Y$_{2}$O (P$\bar{3}$m1, #164), in the Sc$_{2}$O lattice by HSE12s => calculated band gap 0.00 eV
Cd3Hg2S4Te (Imm2) by revPBE0 => calculated direct gap E$_{g}$,dir 1.449 eV
Mo$_{2}$WS$_{2}$Se$_{4}$ (Cm, #8) by r2SCAN+D3(BJ) => volume 19.6 Å3/atom
ZnMn$_{3}$SeTe$_{3}$ (P3m1, #156), in the Cd$_{3}$ZnSeTe$_{3}$ lattice by r²SCAN => net spin moment 1.88 μ_B/atom